First-principles data

## BaVNiP2 (space group I-4m2)
GGA-PBEsol results
DOS within ~0.4 eV of EF: 0.544 states/eV per atom
spin polarization around the Fermi energy: 27.33 %
maximum local spin moment: 0.930 Bohr magnetons

## L12 MnPt3 (space group Pm-3m), point defect Si_Mn, 1 in 8
MS1 results
DOS within ~0.4 eV of EF: 0.691 states/eV per atom
spin polarization around the Fermi energy: 22.34 %
net spin magnetic moment per cell: 30.2 Bohr magnetons
maximum local spin moment: 4.018 Bohr magnetons